Simulation summary

diamond-cubic germanium in Fd-3m, substitutional Cr, at the measured lattice, charge -1, spin 3/2, about C3v symmetry, nucleus: Cr with 4 Ge at 2.45 to 2.46 Å, part of the defect and with the most spin | DD-PBE0 on HSE06 geometries (remark: not checked against measurements; may be spin-contaminated; sensitive to the k-mesh; rough, as it's sensitive to the k-mesh) | quadrupole coupling eQVzz/h of ⁵³Cr 24.1 MHz
wurtzite AlN in P63mc, Cr on Al's site, charge 0, spin 3/2, about Cs symmetry, nucleus: Cr with 4 N at 1.95 to 1.98 Å, part of the defect and with the most spin | r2SCAN on HSE06 geometries (remark: not checked against measurements) | quadrupole coupling eQVzz/h of ⁵³Cr -25.1 MHz